1. KSrInCl6 [P-31c]: r2SCAN+rVV10 energy spacing of the two uppermost valence bands 0.00 eV
2. ZrTiNi<sub>2</sub>Sn<sub>2</sub> [Pm, no. 6]: r²SCAN energy spacing of the two uppermost valence bands 0.00 eV
3. ErK<sub>3</sub>La<sub>2</sub>Se<sub>6</sub> [C2/m]: r2SCAN+rVV10 energy spacing of the two uppermost valence bands 0.00 eV
4. SrPtF<sub>6</sub> [R-3m, no. 166]: r²SCAN energy spacing of the two uppermost valence bands 0.00 eV
5. Li<sub>3</sub>RaP<sub>2</sub> [C2/m, no. 12]: r²SCAN energy spacing of the two uppermost valence bands 0.17 eV
6. ordered La<sub>2</sub>Se<sub>0.5</sub>S<sub>2.5</sub> [Immm, no. 71]: r2SCAN+rVV10 energy spacing of the two uppermost valence bands 0.01 eV
7. RbTlAgF<sub>3</sub> [P2<sub>1</sub>/m, no. 11]: r²SCAN energy spacing of the two uppermost valence bands 0.00 eV
8. AlPO<sub>4</sub> [I-4, no. 82]: r²SCAN energy spacing of the two uppermost valence bands 0.00 eV